Calculations on As3Ba (C2/m) with HSE06 yield a mean distance from As to its 2 nearest neighbours of 2.426 Å.
With HSE06, we obtain for As4MgSr4Zn (Cm) a mean distance from As to its 2 nearest neighbours of 2.695 Å.
Calculations on AsBa2Bi5 (Cm) with r²SCAN yield a mean distance from As to its 2 nearest neighbours of 2.774 Å and a mean distance from Bi to its 2 nearest neighbours of 2.968 Å.